DFT results

When Br<sub>2</sub>FeI<sub>2</sub>Li (C2) (+1.5% biaxial strain in (001), no Poisson relaxation) is calculated with vdW-DF2, the electron effective mass m* is 6.49 m₀.
We ran PBEsol on ytterbium arsenate (I4<sub>1</sub>/amd) (uniaxially strained by +3% along [001]) and found that its electron effective mass m* is 0.41 m₀.